Calculated properties

At the revTPSS level, ordered Mg$_{0.5}$Cd$_{0.25}$Zn$_{0.25}$O [R3m, No. 160] shows a computed bandgap of 1.3 eV.

According to HSE06@PBE, ordered Ge$_{0.5}$Si$_{0.5}$O$_{2}$ [Cmmm, No. 65] (in the HfSiO$_{4}$ lattice) has a computed bandgap of 3.1 eV.

At the DFT (LDA) level, SnWS$_{2}$Se$_{2}$ [P$\bar{6}$m2, No. 187] shows a computed bandgap of 0.0 eV.

According to HSE06@PBE, CdI2-type MgBr$_{2}$ (-1% biaxial strain parallel to (0001)) has a computed bandgap of 5.7 eV. In the lab, unstrained MgBr2 (P-3m1) shows a band gap of 8.2 eV.